Calculated properties

Compound & Case & Theory & Remark & Absolute IR intensity A per cell (E-field perpendicular to the surface) [km/mol] \\
\hline
α-cristobalite SiO2(101) with 4.9 single silanols per nm² & band of the O-H stretch of weakly hydrogen-bonded OH bonded to Si (the lower in wavenumber of 2 such; one mode per cell) at the reacting site after the step Sn-O-H* + HfCl4 → Sn-O-HfCl3* + HCl (earlier: SnCl4 binds at O-H and loses Cl as HCl, then H2O replaces the grafted group's Cl with OH, releasing HCl (three times)), 1.6 nm² cell & PBEsol & not checked against measurements; the product may have lower forms & 250 \\